Calculated properties

HSE06 gives K2BiTaO6 (Fm-3m) a volume of 13 Å³/atom.